Simulation summary

- gaseous CuCl(py), name: chloro(pyridine)copper: ωB97M-V//ωB97X-D3(BJ) Cu 3d weight in the hole orbital created by vertical ionization 51 %, Cl 3p weight in the hole orbital created by vertical ionization 45 %, r.m.s. radius of the orbital that loses an electron on vertical ionisation 1.6 Å
- gaseous Cu(hfac)(vtms), name: (hexafluoroacetylacetonato)(vinyltrimethylsilane)copper: ωB97M-V//ωB97X-D3(BJ) Cu 3d weight in the hole orbital created by vertical ionization 50 %, O 2p weight in the hole orbital created by vertical ionization 27 %, C 2p weight in the hole orbital created by vertical ionization 17 %, r.m.s. radius of the orbital that loses an electron on vertical ionisation 1.9 Å
- gaseous Cu(hfac), name: (hexafluoroacetylacetonato)copper: ωB97M-V//ωB97X-D3(BJ) Cu 3d weight in the hole orbital created by vertical ionization 56 %, O 2p weight in the hole orbital created by vertical ionization 34 %, C 2p weight in the hole orbital created by vertical ionization 4 %, r.m.s. radius of the orbital that loses an electron on vertical ionisation 1.6 Å
- gaseous CuCl(thf), name: chloro(tetrahydrofuran)copper: ωB97M-V//ωB97X-D3(BJ) Cu 3d weight in the hole orbital created by vertical ionization 51 %, Cl 3p weight in the hole orbital created by vertical ionization 43 %, r.m.s. radius of the orbital that loses an electron on vertical ionisation 1.5 Å
- gaseous CuH(vtms), name: hydrido(vinyltrimethylsilane)copper: ωB97M-V//ωB97X-D3(BJ) Cu 3d weight in the hole orbital created by vertical ionization 37 %, H 1s weight in the hole orbital created by vertical ionization 31 %, Cu 4s weight in the hole orbital created by vertical ionization 27 %, r.m.s. radius of the orbital that loses an electron on vertical ionisation 1.4 Å
- gaseous Cu(acac)(OH2), name: (acetylacetonato)(aqua)copper: ωB97M-V//ωB97X-D3(BJ) Cu 3d weight in the hole orbital created by vertical ionization 55 %, O 2p weight in the hole orbital created by vertical ionization 31 %, Cu 4s weight in the hole orbital created by vertical ionization 6 %, C 2p weight in the hole orbital created by vertical ionization 5 %, r.m.s. radius of the orbital that loses an electron on vertical ionisation 1.6 Å